First-principles data

formula & space group & theory & mean atomic volume [A^3/atom] \\
\hline
CsTaTeO$_{6}$ & P312 & DFT-r2SCAN & 18 \\